r²SCAN run on Zr2Al3 (Fdd2), (010) surface, ending in half a plane of Al over Zr finished: γ_surf = 2.07 J m-2
r²SCAN run on scandium iridium germanide (Sc₄Ir₇Ge₆) (Im-3m), (100) surface plane, top layer a half layer of Sc₄Ir₂, then Ge finished: γ_surf = 2.14 J m-2
r²SCAN run on lanthanum nickel carbide (La₂Ni₅C₃) (P4/mbm), (100) surface plane, top layer Ni, then La finished: γ_surf = 1.90 J m-2
r2SCAN+rVV10 run on (10-1)-oriented CrO₂F₂ surface (P2₁/c), top layer O, then F finished: γ_surf = 0.16 J m-2
r²SCAN run on NiAs-type AlP (P63/mmc), (0001) surface, ending in half a plane of P over Al finished: γ_surf = 1.09 J m-2
r²SCAN run on (100)-oriented intermetallic CsHg surface (P-1), top layer Cs, then Cs and Hg finished: γ_surf = 0.12 J m-2
r²SCAN run on zirconium cobalt silicide (ZrCo₂Si₂) (I4/mmm), (001) surface plane, top layer a half layer of Zr, then Si finished: γ_surf = 2.18 J m-2
r2SCAN+rVV10 run on (001)-oriented chalcopyrite GaCuTe₂ surface, top layer a half layer of Te, then CuGa finished: γ_surf = 0.71 J m-2
r²SCAN run on nitratine (NaNO₃), (10-14) surface plane, top layer O, then NaNO finished: γ_surf = 0.20 J m-2
r2SCAN+rVV10 run on (010)-oriented SnAg₂TeS₂ surface (Imm2), top layer Ag, then S finished: γ_surf = 0.39 J m-2
r2SCAN+rVV10 run on bismuth indium telluride (BiInTe₂) (R-3m), (10-11) surface plane, top layer a half layer of In, then Te finished: γ_surf = 0.44 J m-2
r²SCAN run on (11-1)-oriented Al₂Si₂O₇ surface (C2/c), top layer 2 O, then AlO finished: γ_surf = 1.13 J m-2
r2SCAN+rVV10 run on (120)-oriented GeF₂ surface (Pnma), top layer F, then Ge finished: γ_surf = 0.29 J m-2
r²SCAN run on zirconium titanium nitride (ZrTi₂N) (Cmmm), (110) surface plane, top layer a half layer of Zr, then Ti finished: γ_surf = 2.34 J m-2
r²SCAN run on B2 ZrRu (Pm-3m), (110) surface, ending in ZrRu over ZrRu finished: γ_surf = 2.27 J m-2
r2SCAN+rVV10 run on (001)-oriented β-TeO₂ surface (Pbca), top layer Te, then 2 O finished: γ_surf = 0.37 J m-2
r²SCAN run on zirconium oxide (Zr₃O) (P6₃22), (10-10) surface plane, top layer Zr₂O, then 2 Zr finished: γ_surf = 1.99 J m-2
r2SCAN+rVV10 run on C2H8Br3CuNO (P-1), (001) surface, ending in Br over H and Cu finished: γ_surf = 0.27 J m-2
r2SCAN+rVV10 run on (001)-oriented ordered In₀.₅Al₀.₅Sb surface (I-42d), top layer a half layer of Sb, then InAl finished: γ_surf = 0.89 J m-2
r²SCAN run on (110)-oriented Heusler SnNi₂Lu surface (Fm-3m), top layer SnNi2Lu, then SnNi2Lu finished: γ_surf = 1.27 J m-2
r²SCAN run on (101)-oriented xenotime-type LuAsO₄ surface, top layer Lu, then 2 O finished: γ_surf = 1.19 J m-2
r2SCAN+rVV10 run on lanthanum tin nitride (La₃SnN₂) (Pmmn), (001) surface plane, top layer Sn, then 2 La finished: γ_surf = 0.78 J m-2
r2SCAN+rVV10 run on (001)-oriented TeSO₅ surface (P-1), top layer O (out of SO), then O, O, S (out of SO) and O finished: γ_surf = 0.57 J m-2
r²SCAN run on (10-110)-oriented Be₂BO₃F surface (R-3c), top layer a half layer of F, then O finished: γ_surf = 1.01 J m-2
r²SCAN run on (010)-oriented intermetallic Pt₇Zn₁₂ surface (Pbam), top layer PtZn, then Zn finished: γ_surf = 1.21 J m-2
r²SCAN run on B19 MoRh (Pmma), (101) surface, ending in Mo over Rh finished: γ_surf = 2.97 J m-2
r2SCAN+rVV10 run on BaAgBi (P63/mmc), (0001) surface, ending in half a plane of Ba over AgBi finished: γ_surf = 0.83 J m-2
r²SCAN run on titanium ruthenium oxide (Ti₃RuO₈) (Immm), (001) surface plane, top layer 2 O, then Ti₃RuO₄ finished: γ_surf = 0.72 J m-2
r²SCAN run on (10-11)-oriented AlB2-type GdB₂ surface, top layer B, then Gd finished: γ_surf = 1.65 J m-2
r²SCAN run on GdRhSi (Pnma), (001) surface, ending in Gd over Si finished: γ_surf = 1.61 J m-2
r²SCAN run on (110)-oriented K₂Nd(NO₃)₅·2H₂O surface (Fdd2), top layer O (out of O₃H), then O, NO (out of NO₂), a half layer of N, O (out of NO₂), OH, O₂H, K, NO₂, O₂H (out of O₃H) and O₂H finished: γ_surf = 0.19 J m-2
r²SCAN run on (10-10)-oriented intermetallic YSc₂Mg₆ surface (P6/mmm), top layer ScMg₂, then YMg₂ finished: γ_surf = 0.96 J m-2